Calculated properties

crystal, system, functional, remark, quadrupole coupling C_Q of ¹⁷O [MHz], field-gradient asymmetry η
underdense amorphous InGaZnO4 of density 4.75 g/cm³, "O atom (bonded to 1 Ga and 3 Zn at 1.86 to 2.07 Å), non-defective cell, melt-quench realization 4", r2SCAN meta-GGA, such values missed their lab check; a learned potential made the glass, -1.52, 0.64